First-principles data

According to r2SCAN+rVV10, a freestanding ZrO$_{2}$ membrane with (100) faces and 6 cation layers, derived from the centrosymmetric Pbcn polymorph (Miller indices referred to a 5.0 × 5.6 × 5.2 Å cell, NH substituted for O, 1 per 29 Å² surface cell on each side) (remark: not checked against measurements; the Pbcn crystal isn't quite a minimum; it may have no barrier to the lower form; only metastable) has a mean cation Bader charge in cation layer 1 (counted from the surface, mean of both faces) of 2.55 e, a mean cation Bader charge in cation layer 2 (counted from the surface, mean of both faces) of 2.63 e and a mean cation Bader charge in cation layer 3 (counted from the surface, mean of both faces) of 2.68 e.
At the r2SCAN+rVV10 level, a free-standing (110) film of 8 cation layers cut from tetragonal (P42/nmc) HfO2 (indexed on a 3.6 × 3.6 × 5.2 Å cell, bare) (remark: not checked against measurements; it may have no barrier to the lower form; only metastable) shows a mean cation Bader charge in cation layer 1 (counted from the face with the higher vacuum level) of 2.59 e, a mean cation Bader charge in cation layer 2 (counted from the face with the higher vacuum level) of 2.66 e, a mean cation Bader charge in cation layer 3 (counted from the face with the higher vacuum level) of 2.67 e, a mean cation Bader charge in cation layer 4 (counted from the face with the higher vacuum level) of 2.67 e, a mean cation Bader charge in cation layer 5 (counted from the face with the higher vacuum level) of 2.67 e and a mean cation Bader charge in cation layer 6 (counted from the face with the higher vacuum level) of 2.67 e.